When cesium hexafluoroosmate(V) (CsOsF<sub>6</sub>) (R-3m, No. 166) (uniaxial strain ε = +0.5% along [1-100]) is calculated with DFT-r2SCAN (remark: doubtful), the reciprocal of the direction-averaged inverse hole effective mass is 8.243 m₀.